{"compound": "tetragonal CuAlGeTe4(100) surface", "space_group": "I-4", "method": "r²SCAN", "surface energy γ [J/m2]": 0.34}
{"compound": "orthorhombic LaZrSbO6(001) surface", "space_group": "Pna2_1", "method": "r²SCAN", "surface energy γ [J/m2]": 1.29}
{"compound": "β-GaO(OH)", "space_group": "Pmn2_1", "system": "(001) facet", "method": "r²SCAN", "remark": "may be polar", "surface energy γ [J/m2]": 0.94}
{"compound": "tetragonal GaSn2Bi(112) surface", "space_group": "I-42d", "method": "r²SCAN", "surface energy γ [J/m2]": 0.46}
{"compound": "Hf2Ti3N4", "space_group": "P-3m1", "system": "(10-12) surface", "method": "r²SCAN", "surface energy γ [J/m2]": 2.07}
{"compound": "orthorhombic Hf3RhO(041) surface", "space_group": "Cmcm", "method": "r²SCAN", "surface energy γ [J/m2]": 1.93}
{"compound": "tetragonal ZrMo7(101) surface", "space_group": "P4/mmm", "method": "r²SCAN", "surface energy γ [J/m2]": 3.00}
{"compound": "ferroelectric BaAl2O4(10-11) surface", "method": "r²SCAN", "surface energy γ [J/m2]": 1.54}